Calculated properties

| Formula | Symmetry | System | Functional | Remark | Result | expt. |
|---|---|---|---|---|---|---|
| tetragonal BaPbZr2O6 | P4/mmm | - | LDA+U | - | mean atomic volume 14.2 Å³/atom | - |
| cubic aluminum monophosphide | - | in the GaP lattice | r²SCAN+D4 | - | theoretical lowest direct band-gap energy E_dir 4.094 eV | unstrained AlP (F-43m): smallest direct gap 3.6 eV (298 K, at zone centre) |
| orthorhombic GaBAsSb | Pmm2 | - | LDA | doubtful | density of states within about 0.2 eV of the Fermi energy 0.047 states/eV per atom | - |
| trigonal ScGe2SbTe5 | P3m1 | under uniaxial strain of +0.5% in the [11-20] direction | rev-vdW-DF2 | - | mean atomic volume 29.2 Å³/atom | - |